cubic ordered Ga0.25Al0.75Sb (P-43m) | r2SCAN+rVV10 shifted to the HSE06 gap | absorption coefficient at 589 nm from direct transitions 1.7 per μm | limiting efficiency of a 0.5-micrometre-thick solar cell based on the direct absorption spectrum 20.5 %
cubic V2In2O7 (Fd-3m) | r2SCAN+U shifted to the HSE06 gap | absorption coefficient at 589 nm from direct transitions 0.00 per μm | limiting efficiency of a 0.5-micrometre-thick solar cell based on the direct absorption spectrum 7.3 %
cubic ZrBaS3 (Pm-3m) | r2SCAN+rVV10 shifted to the HSE06 gap | absorption coefficient at 589 nm from direct transitions 11 per μm | limiting efficiency of a 0.5-micrometre-thick solar cell based on the direct absorption spectrum 19.2 %
CsYbCl3 (Pm-3m) | r2SCAN shifted to the HSE06 gap+SOC | absorption coefficient at 589 nm from direct transitions 0.00 per μm | limiting efficiency of a 0.5-micrometre-thick solar cell based on the direct absorption spectrum 9.7 %
half-Heusler PdScSb (F-43m) | r2SCAN shifted to the HSE06 gap | absorption coefficient at 589 nm from direct transitions 32 per μm | limiting efficiency of a 0.5-micrometre-thick solar cell based on the direct absorption spectrum 5.8 %
cubic IrSrF6 (Fm-3m) | r2SCAN shifted to the HSE06 gap | absorption coefficient at 589 nm from direct transitions 0.034 per μm | limiting efficiency of a 0.5-micrometre-thick solar cell based on the direct absorption spectrum 0.9 %
Cs4Pa3US12 (Im-3m) | r2SCAN+rVV10 shifted to the HSE06 gap | absorption coefficient at 589 nm from direct transitions 10 per μm | limiting efficiency of a 0.5-micrometre-thick solar cell based on the direct absorption spectrum 27.6 %
GaMo4Te8 (F-43m) | r2SCAN+rVV10 shifted to the HSE06 gap | absorption coefficient at 589 nm from direct transitions 11 per μm | limiting efficiency of a 0.5-micrometre-thick solar cell based on the direct absorption spectrum 22.4 %
cubic CuBiFr2Br6 (Fm-3m) | r2SCAN+rVV10 shifted to the HSE06 gap | absorption coefficient at 589 nm from direct transitions 0.00 per μm | limiting efficiency of a 0.5-micrometre-thick solar cell based on the direct absorption spectrum 3.5 %
cubic NpBiTl2O6 (Fm-3m) | r2SCAN shifted to the HSE06 gap | absorption coefficient at 589 nm from direct transitions 10 per μm | limiting efficiency of a 0.5-micrometre-thick solar cell based on the direct absorption spectrum 19.8 %
cubic HgY2S4 (Fd-3m) | r2SCAN+rVV10 shifted to the HSE06 gap | absorption coefficient at 589 nm from direct transitions 2.6 per μm | limiting efficiency of a 0.5-micrometre-thick solar cell based on the direct absorption spectrum 29.5 %
cubic PuCaCs2O6 (Fm-3m) | r2SCAN shifted to the HSE06 gap | absorption coefficient at 589 nm from direct transitions 0.00 per μm | limiting efficiency of a 0.5-micrometre-thick solar cell based on the direct absorption spectrum 8.7 %
pyrochlore Os2Cd2O7 | r2SCAN shifted to the HSE06 gap | absorption coefficient at 589 nm from direct transitions 14 per μm | limiting efficiency of a 0.5-micrometre-thick solar cell based on the direct absorption spectrum 20.8 %
La3Au3Bi4 (I-43d) | r2SCAN+rVV10 shifted to the HSE06 gap | absorption coefficient at 589 nm from direct transitions 80 per μm | limiting efficiency of a 0.5-micrometre-thick solar cell based on the direct absorption spectrum 21.1 %
K2FeNpO6 (Fm-3m) | r2SCAN+U shifted to the HSE06 gap | absorption coefficient at 589 nm from direct transitions 0.00 per μm | limiting efficiency of a 0.5-micrometre-thick solar cell based on the direct absorption spectrum 3.0 %
cubic TlHgKTe (F-43m) | r2SCAN shifted to the HSE06 gap+SOC | absorption coefficient at 589 nm from direct transitions 31 per μm | limiting efficiency of a 0.5-micrometre-thick solar cell based on the direct absorption spectrum 32.2 %
Nd2Pd2O7 (Fd-3m) | r2SCAN shifted to the HSE06 gap | absorption coefficient at 589 nm from direct transitions 0.00 per μm | limiting efficiency of a 0.5-micrometre-thick solar cell based on the direct absorption spectrum 5.1 %
cubic ordered ZnSe0.75S0.25 (P-43m) | r2SCAN shifted to the HSE06 gap | absorption coefficient at 589 nm from direct transitions 0.00 per μm | limiting efficiency of a 0.5-micrometre-thick solar cell based on the direct absorption spectrum 10.1 %
Ra2NpPuO6 (Fm-3m) | r2SCAN shifted to the HSE06 gap | absorption coefficient at 589 nm from direct transitions 0.00 per μm | limiting efficiency of a 0.5-micrometre-thick solar cell based on the direct absorption spectrum 5.2 %
cubic TlCs2PCl6 (Fm-3m) | r2SCAN+rVV10 shifted to the HSE06 gap | absorption coefficient at 589 nm from direct transitions 7.5 per μm | limiting efficiency of a 0.5-micrometre-thick solar cell based on the direct absorption spectrum 31.5 %
cubic AmFeBaNaO6 (F-43m) | r2SCAN+U shifted to the HSE06 gap | absorption coefficient at 589 nm from direct transitions 0.51 per μm | limiting efficiency of a 0.5-micrometre-thick solar cell based on the direct absorption spectrum 23.1 %
cubic TiNa8P4 (Fd-3m) | r2SCAN shifted to the HSE06 gap | absorption coefficient at 589 nm from direct transitions 0.00 per μm | limiting efficiency of a 0.5-micrometre-thick solar cell based on the direct absorption spectrum 18.4 %
cubic HfRaS3 (Pm-3m) | r2SCAN+rVV10 shifted to the HSE06 gap | absorption coefficient at 589 nm from direct transitions 5.1 per μm | limiting efficiency of a 0.5-micrometre-thick solar cell based on the direct absorption spectrum 19.2 %
cubic FeNa4I6F (F-43m) | r2SCAN+U+rVV10 shifted to the HSE06 gap | absorption coefficient at 589 nm from direct transitions 1.4 per μm | limiting efficiency of a 0.5-micrometre-thick solar cell based on the direct absorption spectrum 18.5 %
cubic RuFeTiSi (F-43m) | r2SCAN shifted to the HSE06 gap | absorption coefficient at 589 nm from direct transitions 8.5 per μm | limiting efficiency of a 0.5-micrometre-thick solar cell based on the direct absorption spectrum 19.7 %
cubic CoCa2LiH6 (Fm-3m) | r2SCAN shifted to the HSE06 gap | absorption coefficient at 589 nm from direct transitions 0.00 per μm | limiting efficiency of a 0.5-micrometre-thick solar cell based on the direct absorption spectrum 14.0 %
cubic ZrNaRb2Cl6 (Fm-3m) | r2SCAN+rVV10 shifted to the HSE06 gap | absorption coefficient at 589 nm from direct transitions 0.00 per μm | limiting efficiency of a 0.5-micrometre-thick solar cell based on the direct absorption spectrum 7.8 %
rock-salt ScN (Fm-3m) | r2SCAN shifted to the HSE06 gap | absorption coefficient at 589 nm from direct transitions 10 per μm | limiting efficiency of a 0.5-micrometre-thick solar cell based on the direct absorption spectrum 7.9 %
cubic Pu3KRb4O12 (Im-3m) | r2SCAN shifted to the HSE06 gap | absorption coefficient at 589 nm from direct transitions 0.00 per μm | limiting efficiency of a 0.5-micrometre-thick solar cell based on the direct absorption spectrum 10.6 %
Fr2AgAsI6 (Fm-3m) | r2SCAN+rVV10 shifted to the HSE06 gap | absorption coefficient at 589 nm from direct transitions 19 per μm | limiting efficiency of a 0.5-micrometre-thick solar cell based on the direct absorption spectrum 9.1 %
cubic OsTaLiSi (F-43m) | r2SCAN shifted to the HSE06 gap | absorption coefficient at 589 nm from direct transitions 0.00 per μm | limiting efficiency of a 0.5-micrometre-thick solar cell based on the direct absorption spectrum 5.7 %
cubic Fe5CuO8 (F-43m) | r2SCAN+U shifted to the HSE06 gap | absorption coefficient at 589 nm from direct transitions 17 per μm | limiting efficiency of a 0.5-micrometre-thick solar cell based on the direct absorption spectrum 22.7 %